First-principles data

PET-OMat-S (machine-learned potential) gives a neutral Sb antisite on the P site (Sb_{P}) in Na4Mg4Sb3P (Cm, no. 8) (relative to the pure elements, supercell of 48 atoms) a formation energy E_f of 0.1 eV.
MACE-MPA-0 (machine-learned potential) gives a (110)-oriented Zn2SO surface (P4/mmm, no. 123) (7.1 Å thick) a γ_surf of -0.1 J m⁻².
PBEsol predicts that TiBiSc2O6 (R3, no. 146) has a unit-cell parameter a of 5.454 Å, a unit-cell edge length c of 14.33 Å, a crystal density of 5.975 g/cm3, an average nearest-neighbor distance of 2.038 Å and an average distance from Sc to its 6 nearest neighbors of 2.131 Å.
PBE predicts that an As atom occupying a Si lattice site (As_{Si}) (next to 6 Co and 3 Ti) in TiCoSi (P-62m, no. 189) (16.7% As doping) has an average DOS within approximately ±0.4 eV of the Fermi level of 0.787 states/eV per atom.